First-principles data

Q: What does HSE give for substitutional Cl on the O site in amorphous In-Zn-O (In:Zn = 1:1) (fourfold oxygen site, In–O bonds of 2.10, 2.14, 2.17 and 2.18 Å before substitution, ε_F at the CBM, ½Cl₂ and ½O₂ as references) (remark: a learned potential made the glass; not checked against measurements; one site in one model)?
A: The energy of formation for charge state +1 is 1.72 eV.

Task: estimate the HSE06 band edges on the r2SCAN+rVV10 line-up result for a shorted capacitor of monoclinic (P21/c) HfO2 (001) between Ti-ended TiN(111) electrodes (8 cation planes thick, clamped to the polar phase's lattice, twofold axis a along the polar phase's long axis, rock-salt TiN strained to fit the film, abrupt single-domain model) (remark: this method missed its lab check).
Answer: Schottky barrier for electrons, averaged over the two electrodes 0.97 eV and mean Schottky barrier for holes at the two interfaces 4.72 eV

Q: What does a mean-field microkinetic model on rev-vdW-DF2 (worse than guessing on published processes) give for the thermal ALD cycle Ru(acac)3 → AlCl₃ → H₂ for RuAl on the Al-terminated (100) face of RuAl (doses: 10 Pa for 2 s then 100 Pa for 10 s then 100 Pa for 10 s, with 5 s purges, acac: acetylacetonate) (remark: this model missed its lab check; the model has no sink for the precursor's carbon, so any that stays limits growth; saturation is unsure, as dense layers rebuild the surface; no growth of RuAl, with solid Al2O3 favoured; that may be false, as this functional puts deposition too far uphill; not yet steady)?
A: The net number of Al atoms deposited per unit area per cycle at 300 °C is 0.0078 atoms/nm² and the net number of Ru atoms deposited per unit area per cycle at 300 °C is 0.00 atoms/nm².

Q: What does rev-vdW-DF2 give for the reaction MoO* → Mo* + O* on Si-terminated Mo3Si(110) (remark: the saddle has no imaginary mode on a rigid slab)?
A: The TS Mo···O distance (bond cleavage) is 2.95 Å, the net adsorbate charge at the transition state from Bader analysis is -1.14 e and the ZPE(TS) − ZPE(reactant state) is -0.02 eV.

Task: estimate the ωB97M-V//ωB97X-D3(BJ) result for gas-phase fragmentation of the CoBr₂⁻ anion to Br⁻ and neutral CoBr (remark: not checked against measurements).
Answer: dissociation energy (T = 0 K) 2.89 eV

Task: estimate the rev-vdW-DF2 result for the reaction 2 Al3Ti(s) + Al(CH3)2Cl(g) → 1/3 AlCl3(s) + 2 TiC(s) + 20/3 Al(s) + 3 H2(g) (remark: this method missed its lab check, putting depositions too far uphill).
Answer: reaction energy without zero-point or thermal corrections -0.10 eV, Gibbs free energy of reaction at 200 °C and 1 bar partial pressure of each gas -1.39 eV, Gibbs free energy of reaction at 300 °C and 1 bar partial pressure of each gas -1.55 eV and Gibbs free energy of reaction at 400 °C and 1 bar partial pressure of each gas -1.71 eV

Q: What does LAK ΔSCF on r2SCAN geometries give for an O atom (of a hydroxyl; neighbours In at 2.12 Å (which has 6 O), In at 2.12 Å (6 O); H at 0.963 Å; 0.96 Å from the defect) at an O vacancy holding two H (charge +2; as one H on metal and a hydroxyl; the missing O was bonded to 2 Ga and 1 Zn; nearest metals Ga at 1.8 Å, Ga at 1.9 Å, Zn at 2.5 Å, Zn at 3.9 Å and Ga at 3.9 Å) in InGaZnO₄ (amorphous) (remark: a learned potential made the glass; without the cell's charged background, about 0.2 eV higher per unit of positive charge)?
A: The ΔBE(O 1s) relative to the O mean in the defect-free film is 0.84 eV.

Task: estimate the rev-vdW-DF2 result for the elementary step NH₃* + Cl* → NH₂* + HCl* on Hf/N-terminated HfN(100) (remark: this method missed its lab check; the program warned about an electronic state; freeing the products takes more than this barrier; a lower minimum lies just before the saddle; a reactant or product has no intact minimum).
Answer: E_TS − E_IS, with the reactants adsorbed separately as the initial state 1.96 eV

Task: estimate the B3LYP-D4/C-PCM result for the first intermediate in the aqueous cleavage of the Si-O bond of Si(OSi(OH)3)F2-OSi(OH)3 (a cluster model of SiO2) by HF with H3O⁺ (3 further explicit waters, etchant at 1 mol/L, its parts already together, associative path; at this point: adduct).
Answer: Si–O_LG distance (LG: leaving group) 1.648 Å

Task: estimate the scalar-relativistic r2SCAN result for an isolated system of one neutral aluminum atom and one neutral nickel atom (lowest state found, V(r)/(Z_1Z_2e²/4πε_0r)) (remark: not checked against measurements).
Answer: screening function at an interatomic distance of 1.8 Å -0.000457 and screening function at an interatomic distance of 2 Å -0.000771

Task: estimate the optB88-vdW//rev-vdW-DF2 result for SiCl3F adsorbed on Si-terminated Mo5Si3(110) (remark: the same calculation in rev-vdW-DF2 missed its lab check on binding energies).
Answer: free energy of adsorption with harmonic vibrational contributions at 200 °C and 10 Pa 0.72 eV, free energy of adsorption with harmonic vibrational contributions at 300 °C and 10 Pa 0.95 eV and free energy of adsorption with harmonic vibrational contributions at 400 °C and 10 Pa 1.19 eV

Task: estimate the transition-state theory on optB88-vdW//r2SCAN+rVV10 result for HfCl4 adsorbed on a full inhibitor layer of pivalic acid (bound by tBuCOOH + NH2* → C5H9O2* + NH3; 3.4 per nm²), less one molecule per cell, on amorphous Si3N4 with 4.3 NH2 and 4.3 NH per nm² (1.16 nm² cell) (remark: not checked against measurements; one patch of a glass that a learned potential made; the slab has a lower form; with estimated vibrations).
Answer: activation energy for molecular desorption from the Arrhenius equation at 250 °C 1.35 eV, log10 k_des (k_des in s⁻¹) for desorption of the intact molecule at 150 °C 2.8, log10 k_des (k_des in s⁻¹) for desorption of the intact molecule at 250 °C 5.8 and log10 k_des (k_des in s⁻¹) for desorption of the intact molecule at 350 °C 7.9